First-principles data

We ran rev-vdW-DF2 on the band of the bend of NH bonded to C and two Mo (mixed with the bend of CH bonded to two C and Mo; the 3rd highest in wavenumber of 3 such; one mode per cell) at the reacting site after the step aniline → NHPh* + H* (aniline dissociates at a bond to H) on clean (110) surface of molybdenum (supercell cross-section 1.1 nm²) (remark: such values missed their lab check in r2SCAN+rVV10; the product may have lower forms) and found that its ν̃_harm is 704 cm⁻¹.
When the band of the bend of CH bonded to two C (mixed with the C-C stretch of CH bonded to two C; the 4th highest in wavenumber of 9 such; one mode per cell) at the reacting site after the step O-H* + SiPh(OMe)3 → O-SiPh(OMe)2* + MeOH on hydroxylated (0001) surface of α-Al2O3 at a bridging OH coverage of 15.3 nm⁻² (supercell cross-section 1.4 nm²) is calculated with rev-vdW-DF2 (remark: such values missed their lab check in r2SCAN+rVV10; the product may have lower forms), the ν̃_harm is 1067 cm⁻¹.
We ran rev-vdW-DF2 on the band of the antisymmetric Mo-F stretch of F bonded to Mo (mixed with the Mo-O stretch of OH bonded to Hf and Mo; one mode per cell) at the reacting site after the step O-MoF5* + H2O → O-MoF4(OH)* + HF (earlier: MoF6 binds at O-H and loses F as HF) on hydroxylated monoclinic HfO2(-111) slab carrying 2.3 bridging and 2.3 terminal OH groups per square nanometer (supercell cross-section 1.3 nm²) (remark: such values missed their lab check in r2SCAN+rVV10; other bonds also changed, which the equation doesn't show; the product may have lower forms) and found that its ν̃_harm is 606 cm⁻¹.
When the band of the torsion of OH bonded to Si (one mode per cell) at the reacting site before the step Zn-O-H* + Hf(NMe2)4 → Zn-O-Hf(NMe2)3* + HNMe2 (earlier: ZnMe2 binds at O-H and loses Me as CH4, then H2O replaces the grafted group's Me with OH, releasing CH4) on alpha-cristobalite SiO2 (101) surface carrying 4.9 × 10¹⁴ single silanols/cm² (supercell cross-section 1.6 nm²) is calculated with rev-vdW-DF2 (remark: such values missed their lab check in r2SCAN+rVV10), the ν̃_harm is 921 cm⁻¹.
When Hf on Ge's site next to Si on Ge's site in α-quartz GeO2 (P3121) (charge 0, C1 symmetry, local vibrational mode: the 2nd highest of 9, mainly a stretch of O-Si) is calculated with RPBE at r2SCAN's lattice (remark: its lab check passed, but had no case like this; may lie within the host's longitudinal optical band), the ν_harm is 982 cm⁻¹.
We ran PBEsol on the band of the antisymmetric N-H stretch of weakly hydrogen-bonded NH2 bonded to Hf and Si (one mode per cell) at the reacting site before the step N-H* + N-HfCl3* → (N)2HfCl2* + HCl (earlier: HfCl4 binds at N-H and loses Cl as HCl) on (0001)-oriented β-Si3N4 with 6.0 NH2 and 6.0 NH surface species per nm² (supercell cross-section 1.5 nm²) (remark: such values missed their lab check in r2SCAN+rVV10) and found that its ν̃_harm is 3452 cm⁻¹.
We ran r2SCAN on Mg on Al's site next to N on O's site in rhombohedral LaAlO3 (R-3c) (charge +4, C1 symmetry, local vibrational mode: the highest of 4 found about its light atoms, mainly a stretch of O-N) (remark: its lab check passed, but had no case like this) and found that its ν_harm is 1181 cm⁻¹, its ν̃_harm (¹⁴N → ¹⁵N at the defect's N) is 1158 cm⁻¹ and its ω_harm (¹⁶O→¹⁸O, one O at 1.29 Å from defect N) is 1160 cm⁻¹.
We ran PBEsol at r2SCAN's lattice on Si_In-v_In in cubic indium oxide (charge -2, C1 symmetry, local vibrational mode: the 3rd highest of 4) (remark: its lab check passed, but had no case like this) and found that its ν_harm is 771 cm⁻¹.
We ran r2SCAN on Ag_Cd-Na_Cd in cubic cadmium telluride (charge 0, Cs symmetry, local vibrational mode: the highest of 4 found about its light atoms) (remark: may lie within the host's longitudinal optical band) and found that its ν_harm is 168 cm⁻¹ and its vibrational wavenumber in the harmonic approximation using a cell with 64 sites and a single k point is 168 cm⁻¹.
We ran HSE06 at r2SCAN's lattice on Ga on As's site next to interstitial Li in zinc-blende GaAs (F-43m) (charge -1, C3v symmetry, local vibrational mode: the highest of 3, mainly a stretch of Ga-Li) and found that its vibrational wavenumber in the harmonic approximation using a cell with 64 sites and a single k point is 409 cm⁻¹.
We ran rev-vdW-DF2 on the band of the Ga-O stretch of OH bonded to Ga (one mode per cell) at the reacting site before the step O-H* + O-SiH3* → (O)2SiH2* + H2 (earlier: SiH3(NiPr2) binds at O-H and loses NiPr2 as HNiPr2) on amorphous InGaZnO4 surface carrying 6.9 × 10¹⁴ OH/cm² (supercell cross-section 1.2 nm²) (remark: such values missed their lab check in r2SCAN+rVV10; one small patch, and a learned potential made the glass) and found that its ν̃_harm is 587 cm⁻¹.
We ran RPBE at r2SCAN's lattice on B on Si's site next to Sc on Si's site in 4H-SiC (P63mc) (4H polytype, charge -1, Cs symmetry, local vibrational mode: the 2nd highest of 4, mostly of atoms other than the defect's B, in a phonon gap) (remark: its lab check passed, but had no case like this) and found that its ν_harm is 691 cm⁻¹.
We ran r2SCAN on Al on C's site next to interstitial C in C (Fd-3m) (charge -2, Cs symmetry, local vibrational mode: the 4th highest of 5 found about its light atoms, mostly of atoms other than the defect's C) (remark: the defect has a further local mode, which wasn't calculated) and found that its ν_harm is 1465 cm⁻¹.
When the band of the antisymmetric Mo-Cl stretch of Cl bonded to Ir and Mo (one mode per cell) at the reacting site after the step MoOCl4 → MoOCl3* + Cl* on bare Ir(111) (1.0 nm² cell) is calculated with r2SCAN+rVV10 (remark: such values missed their lab check in r2SCAN+rVV10; the product may have lower forms), the ν̃_harm is 308 cm⁻¹.
We ran r2SCAN on the point defect P_i in cubic indium phosphide (#216) (charge 0, Cs symmetry, further mode above the host's phonon bands: the 3rd highest of 3, largest on a P with 4 In as neighbours) and found that its ν_harm is 350 cm⁻¹.
When Al_Zn-Cu_Zn in wurtzite zinc oxide (charge 0, C1 symmetry, local vibrational mode: the highest of 7, mainly a stretch of O-Al) is calculated with RPBE at r2SCAN's lattice (remark: its lab check passed, but had no case like this; the structure may be metastable in r2SCAN), the ν_harm is 745 cm⁻¹.
When the band of the antisymmetric Hf-O stretch of O bonded to Hf and Si (mixed with the Si-O stretch of O bonded to Hf and Si; one mode per cell) at the reacting site after the step O-H* + O-HfCl3* → (O)2HfCl2* + HCl (earlier: HfCl4 binds at O-H and loses Cl as HCl) on Si(100)-(2×1), with one OH and one H on each dimer, and every OH on the same side of the row (1.2 nm² cell) is calculated with r2SCAN+rVV10 (remark: the product may have lower forms), the ν̃_harm is 535 cm⁻¹ and the harmonic frequency with H replaced by D is 535 cm⁻¹.
When a gain peak (mostly the symmetric N-H stretch of NH2 bonded to two Rh) in the infrared difference spectrum (after less before, reacting groups only, field normal to the surface, 20 cm-1 line width) of the step N2H4 → NH2* + NH2* (N2H4 dissociates at its N-N bond) on bare Rh(111) (1.0 nm² cell) is calculated with r2SCAN+rVV10 (remark: such values missed their lab check in r2SCAN+rVV10; the product may have lower forms), the ν̃_harm is 3399 cm⁻¹.
When B_N-H_i in h-boron nitride (#194) (at the measured lattice, charge 0, Cs symmetry, local vibrational mode: the only one, mainly a stretch of B-H) is calculated with PBEsol, the ν_harm is 2275 cm⁻¹.
We ran r2SCAN+rVV10 on the band of the symmetric Ru-F stretch of F bonded to three Ru (one mode per cell) at the reacting site after the step WF6 → WF5* + F* on clean (0001) surface of ruthenium (supercell cross-section 1.0 nm²) (remark: such values missed their lab check in r2SCAN+rVV10; the product may have lower forms) and found that its ν̃_harm is 384 cm⁻¹.
We ran PBEsol at r2SCAN's lattice on N_O-Si_Hf in hafnon (hafnium silicate) (charge 0, Cs symmetry, local vibrational mode: the highest of 3, mainly a stretch of Si-N, in a phonon gap) (remark: its lab check passed, but had no case like this; may depend on the cell's size and k-points) and found that its ν_harm is 810 cm⁻¹.
We ran RPBE at r2SCAN's lattice on As on N's site next to B on Ga's site in wurtzite GaN (P63mc) (charge +4, C1 symmetry, local vibrational mode: the 2nd highest of 5 found about its light atoms) (remark: further local modes may be missing) and found that its ν_harm is 974 cm⁻¹.
We ran r2SCAN+rVV10 on a gain peak (mostly the antisymmetric deformation of CH3 bonded to N) in the infrared difference spectrum (after less before, reacting groups only, field normal to the surface, 20 cm-1 line width) of the step Hf(NMe2)4 → Hf(NMe2)3* + NMe2* on clean (111) surface of aluminum (supercell cross-section 1.1 nm²) (remark: such values missed their lab check in r2SCAN+rVV10; the product may have lower forms) and found that its ν̃_harm is 1479 cm⁻¹.
We ran RPBE at r2SCAN's lattice on Al_Zn-Na_Zn in sphalerite (zinc sulfide) (charge 0, Cs symmetry, local vibrational mode: the 2nd highest of 5 found about its light atoms, mainly a stretch of S-Al) (remark: the defect has a further local mode, which wasn't calculated) and found that its vibrational wavenumber in the harmonic approximation using a cell with 64 sites and a single k point is 436 cm⁻¹.
We ran HSE06 at r2SCAN's lattice on In_Sn-N_O in rutile tin dioxide (#136) (charge +4, C1 symmetry, local vibrational mode: the 2nd highest of 4, mainly a stretch of O-N) (remark: its lab check passed, but had no case like this) and found that its ν_harm is 1281 cm⁻¹.
We ran rev-vdW-DF2 on the band of the rock of CH3 bonded to Si (the 3rd highest in wavenumber of 3 such; one mode per cell) at the reacting site after the step O-H* + SiMe3(NMe2) → O-SiMe3* + HNMe2 on Si0.5Ge0.5(100), with OH on each dimer's Si and H on its Ge, on alternate sides of the row (1.2 nm² cell) (remark: one random arrangement of the alloy; the product may have lower forms) and found that its ν̃_harm is 672 cm⁻¹.
We ran PBEsol on Cl_Se-H_i in 2H-tungsten diselenide (2H polytype, at the measured lattice, charge 0, Cs symmetry, local vibrational mode: the 2nd highest of 3, a bend or wag of H across its bonds to W and Cl) and found that its ν_harm is 741 cm⁻¹.
When C_As-H_i in B3 aluminum arsenide (charge -2, C2v symmetry, local vibrational mode: the 2nd highest of 14) is calculated with PBEsol at r2SCAN's lattice, the vibrational wavenumber in the harmonic approximation using a cell with 64 sites and a single k point is 1118 cm⁻¹.
We ran r2SCAN on the point defect Si_Y in cubic yttrium oxide (charge +2, C1 but nearly C2 symmetry, local vibrational mode: the highest of 4, mainly a stretch of O-Si) (remark: its lab check passed, but had no case like this) and found that its ν_harm is 794 cm⁻¹, its ω_harm (defect ²⁸Si → ³⁰Si) is 783 cm⁻¹ and its ω_harm (¹⁶O→¹⁸O, one O at 1.68 Å from defect Si) is 780 cm⁻¹.
We ran r2SCAN+rVV10 on the band of the symmetric C-H stretch of CH3 bonded to N (one mode per cell) at the reacting site after the step SiMe3(NMe2) → SiMe3* + NMe2* on bare Ge(100), with buckled dimers (p(2×2)) (1.3 nm² cell) (remark: the product may have lower forms) and found that its ν̃_harm is 2927 cm⁻¹, its anharmonic wavenumber ν̃_anh (Morse approximation) is 2799 cm⁻¹ and its harmonic frequency with H replaced by D is 2107 cm⁻¹.
We ran HSE06 on O_S-Se_S in 2H-molybdenum disulfide (2H polytype, at the measured lattice, charge 0, C1 symmetry, local vibrational mode: the 3rd highest of 4) (remark: may lie within the host's longitudinal optical band) and found that its ν_harm is 495 cm⁻¹.
When the band of the bend of OH bonded to Al (mixed with the Al-O stretch of OH bonded to Al; 4 modes per cell) at the reacting site before the step O-H* + HfCl4 → O-HfCl3* + HCl on AlN(10-10), with one OH on each top Al and one H on each top N (0.9 nm² cell) is calculated with HSE06-D3(BJ), the mean harmonic wavenumber weighted by IR intensity is 848 cm⁻¹.